Simulation summary

With DFT-PBEsol, we obtain for the Si_Pd defect (site 1 of 2) in α-Pd₃Nb (6.67% Si) a density of states within about 0.4 eV of the Fermi energy of 0.554 states/eV per atom.

Calculations on the Bi_Cu defect (site 2 of 2) in orthorhombic Cu₃BaO₄ (Cmmm) (1 in 12) with DFT-PBEsol (remark: doubtful: the moment doesn't fit the electron count, so bands are partly filled on this k-mesh) yield a density of states within about 0.4 eV of the Fermi energy of 0.306 states/eV per atom, a spin polarisation of the electronic states near the Fermi level of -3.38 %, a net μ_spin per cell of 0.714 Bohr magnetons and a maximum local spin moment of 0.347 Bohr magnetons.

Calculations on monoclinic BiRu₄Y₃ (C2/m) with MS-B86bl yield a density of states within about 0.4 eV of the Fermi energy of 0.619 states/eV per atom.

Calculations on tetragonal Ga₃Al₃IrCa (P4mm) with DFT (LDA) yield a density of states within about 0.4 eV of the Fermi energy of 0.340 states/eV per atom.

With DFT-r2SCAN, we obtain for the neutral Se_P defect in rhombohedral GaY₈P₃Se₄ (R3̄m) (32-atom cell) a density of states within about 0.4 eV of the Fermi energy of 0.297 states/eV per atom.

Calculations on a neutral In vacancy (site 4 of 4) in In9SnBi2 (P4/mmm) (24-atom cell) with DFT-PBEsol yield a density of states within about 0.4 eV of the Fermi energy of 0.517 states/eV per atom.

Calculations on the neutral Y_Pt defect in orthorhombic PtRhY (Imma) (36-atom cell) with DFT-r2SCAN yield a density of states within about 0.4 eV of the Fermi energy of 0.681 states/eV per atom.

Calculations on the neutral V_Si defect (site 6 of 7) in monoclinic ordered Sn₀.₅Si₃.₅C (Cm) (30-atom cell) with DFT-r2SCAN yield a density of states within about 0.4 eV of the Fermi energy of 0.059 states/eV per atom.

Calculations on N substituting for O (site 1 of 2) in KSrNb2O6 (Cmmm) (1 in 18) with DFT-PBEsol yield a density of states within about 0.4 eV of the Fermi energy of 0.154 states/eV per atom.

With HSE12s, we obtain for MnFe8Pt3 (Cmmm) (remark: not the ground state; doubtful: the run may have ended in a false, metastable or unconverged electronic or spin state) a density of states within about 0.4 eV of the Fermi energy of 0.243 states/eV per atom, a spin polarisation of the electronic states near the Fermi level of -31.85 % and a maximum local spin moment of 4.114 Bohr magnetons.

Calculations on tetragonal Co₁₂WTa₂ (I4/m) with DFT-r2SCAN yield a density of states within about 0.4 eV of the Fermi energy of 0.850 states/eV per atom, a spin polarisation of the electronic states near the Fermi level of -53.42 % and a maximum local spin moment of 1.504 Bohr magnetons.

With DFT-PBEsol, we obtain for Ni substituting for Mo in D019 MoCo3 (P63/mmc) (1 in 6) (remark: doubtful: the average over energy may be far from the value at the Fermi level itself, and can even change the other way) a density of states within about 0.4 eV of the Fermi energy of 1.062 states/eV per atom.